- amorphous mixed oxide of indium, gallium and zinc in the atomic proportions 3:2:1, Zn atom (bonded to 5 O; 2.28 Å from the defect) at an O vacancy (charge +2; the missing O was bonded to 1 In, 1 Ga and 2 Zn; nearest metals Ga at 2.3 Å, Zn at 2.3 Å, Zn at 2.5 Å, In at 2.6 Å and Zn at 3.1 Å): r²SCAN (remark: not checked against measurements; a learned potential made the glass; without the cell's charged background, about 0.2 eV higher per unit of positive charge; with the core hole its sign may differ) initial-state zinc 1s core-electron binding energy minus its mean value in the film without defects 0.28 eV, Zn 1s binding energy shift in the initial-state approximation, relative to the same atom without the defect 0.34 eV
- ordered In0.5Al0.5P in P-4m2, Mo_i: r2SCAN with HSE06 band edges (remark: a lower state may be missing; less sure for a partly filled d or f shell) transition level ε(+2/+1) measured from the VBM 0.66 eV, transition level ε(+2/+1) measured down from the CBM 1.60 eV, transition level ε(+1/0) measured from the VBM 1.16 eV, transition level ε(+1/0) measured down from the CBM 1.11 eV
- amorphous Ga-Zn oxide (Ga:Zn = 2:1), O atom (bonded to 1 Ga and 2 Zn; 2.96 Å from the defect) at interstitial H (charge -1; as a hydroxyl; nearest metals Ga at 2.5 Å, Zn at 2.6 Å, Ga at 2.7 Å, Zn at 2.7 Å and Zn at 2.9 Å): r²SCAN (remark: such values missed their lab check; a learned potential made the glass; metals trap two of the electrons; includes a lasting rearrangement of the glass) nuclear quadrupole coupling constant C_Q of ¹⁷O 4.86 MHz, asymmetry parameter η of the electric field gradient tensor 0.59
- elemental silicon in Fd-3m, substitutional O on the Si site at a perfect 60° dislocation, Burgers vector 1/2⟨110⟩, line along ⟨110⟩, glide plane (111), core structure: glide set, with a 5/7 ring and its core atoms paired along the line, one defect per 15.4 Å of line: HSE06 on r2SCAN geometries (remark: the same calculation in r2SCAN missed its lab check) dislocation binding energy of the defect with charge 0, positive if attractive 3.12 eV
- zirconium-doped, cation-deficient Al0.75Sc0.25N, hexagonal BN-like polymorph with planarity enforced, 6.25% dopant and 2.08% compensating vacancies on cation sites, clamped to the wurtzite phase's (0001) plane at 0% biaxial strain, one quasi-random Al32Sc12Zr3N48 cell: r2SCAN+rVV10 effective coordination number of Al 3.6, average bond length of Al 1.864 Å, effective coordination number of Sc 4.3, average bond length of Sc 2.053 Å, effective coordination number of Zr 4.5, average bond length of Zr 2.053 Å
- gaseous PtI3, name: platinum triiodide: r2SCAN-D4//ωB97X-D3(BJ) (remark: not checked against measurements; this method's vertical and adiabatic electronic energies are in an impossible order, so at least one is poor) vertical ionization potential 8.23 eV
- 4H-carborundum, (Si_C + N_i) complex, 4H polytype, charge +1, C1 symmetry, local vibrational mode: the highest of 5: HSE06 at r2SCAN's lattice vibrational frequency in the harmonic approximation 1137 cm^-1
- carbon in Fd-3m, (Be_C + Ge_C) complex, charge -1, spin 1/2, about C3v symmetry, nucleus: Ge with 3 C at 1.80 Å and 1 Be at 1.88 Å, part of the defect and with the most spin: HSE (remark: the isotropic part lacks core polarization) smallest-magnitude principal value of the ⁷³Ge hyperfine tensor -260 MHz, ⁷³Ge A-tensor principal component (second largest in magnitude) -260 MHz, largest-magnitude principal value of the ⁷³Ge hyperfine tensor -339 MHz
- Ge(111) with one Br on each top Ge atom, etch step F2(g) → 2 F (together on the site's own Ge), with the surface's Ge-Ge (the named bond) and Ge-Ge (the named bond) parted, which frees GeBr2F2 (the first reaction of F2 near the Ge-Ge back bond of (*Ge)2GeBr2; once the site has reacted with 1 Br2), 1.25 nm² cell: HSE06-D3(BJ)//r2SCAN+rVV10 (remark: not checked against measurements; an adsorbed atom starts beneath the surface; includes the strain of a crowded layer) reaction energy with the separated reactants as the zero of energy -8.00 eV
- α-quartz SiO2(10-10) with 7.6 vicinal silanols per nm², etch step (*O)SiF3 + HF(g) + H2O(g) → *OH + H2O(g) + SiF4(g) (HF breaking the last Si-O back bond, with H2O as the proton's relay; once the site has reacted with 2 HF), 1.31 nm² cell: HSE06-D3(BJ)//r2SCAN+rVV10 (remark: r2SCAN+rVV10 missed its lab check on barriers; a higher saddle may lie on the way; a lower path may exist; the saddle covers only a later part of the step) activation barrier relative to the adsorbed reactants 1.50 eV, transition-state energy minus the sum of the isolated reactant energies 0.24 eV
- wurtzite gallium mononitride in P63mc, (Cd_Ga + Mg_Ga) complex, in its lowest form at each charge: DD-r2SCAN (remark: not checked against measurements) defect relaxation volume in charge state -1 at EF = E_VBM 11.8 Å3, relaxation volume ΔV_rel of the -1 charge state, Fermi energy at the conduction band edge 5.8 Å3, dE_f/dε_∥ ((001) biaxial strain, tension positive, charge state -1, EF = E_VBM) -275 meV/%, dE^f/dε under [100] uniaxial tension, charge state -1, EF = EV -92 meV/%
- interstitial hydrogen near the interface between GeO2 and Ge(111), 2.2 Å into the amorphous GeO2 from interface 1, bonded to 1 O at charge +1, bonded to 1 O at charge -1: TASK (remark: one site in one model; includes a wider rearrangement of the stack; the H stays a proton, with its electrons on the stack's own atoms; the same calculation in HSE06 missed its lab check) effective correlation energy U for defect charge q = 0 -0.24 eV